Within optB88-vdW//rev-vdW-DF2, Al(C₂H₅)₂Cl adsorbed on Al/Cu-terminated θ-CuAl₂(101) (remark: the same calculation in rev-vdW-DF2 missed its lab check on binding energies) is found to have a ΔG_ads (harmonic approximation, 200 °C, 10 Pa) of -0.22 eV, a ΔG_ads (harmonic approximation, 300 °C, 10 Pa) of 0.05 eV and a ΔG_ads (harmonic approximation, 400 °C, 10 Pa) of 0.31 eV. cyclo[CH₂CH₂CH₂CH₂CH₂] adsorbed on an Al/Cu-terminated η2-CuAl(001) slab (axes b < c < a) was studied in rev-vdW-DF2 (remark: this method missed its lab check on binding energies), where its ΔG_ads (harmonic approximation, 200 °C, 10 Pa) equals 0.71 eV, its ΔG_ads (harmonic approximation, 300 °C, 10 Pa) equals 0.93 eV and its ΔG_ads (harmonic approximation, 400 °C, 10 Pa) equals 1.15 eV.